DFT results

[PBE+U] Al2Eu5Sb6 (Pbam): V/N = 32.4 Å^3/atom
[PET-MAD-S 1.6 (machine-learned potential)] Zr3N2 (R-3m): V/N = 15.0 Å^3/atom
[PBEsol] BaSnN2C2S2Cl2 (Pm), +0.8% biaxial strain in the (001) plane: V/N = 21.4 Å^3/atom
[rigid-ion Morse (force field)] titanium orthosilicate (TiSiO4) (Pmc21): V/N = 19.0 Å^3/atom